DFT results

Crystal & Case & Method & Remark & Result \\
\hline
AlSb (F-43m) with O on 1.56% of the Sb sites (2.7×10²⁰ cm⁻³) & periodic array of neutral dopants, at the undoped r2SCAN+rVV10 lattice, site symmetry 3m, no spin-orbit coupling & TASK on r2SCAN geometries & not checked against measurements & rms electron–impurity matrix element times supercell volume at momentum transfer 1.02 Å⁻¹, 0.02 eV from the band edge 130 eV Å³ \\
GaAlAs$_2$ (P-4m2) with a substitutional Se concentration of 6.8×10²⁰/cm³ (3.12% of As lattice sites) & ordered alloy, periodic array of neutral dopants, at the undoped r2SCAN lattice, no spin-orbit coupling & LAK on r2SCAN geometries & not checked against measurements & rms electron–impurity matrix element times supercell volume at momentum transfer 1.11 Å⁻¹, 0.00 eV from the band edge 69 eV Å³ \\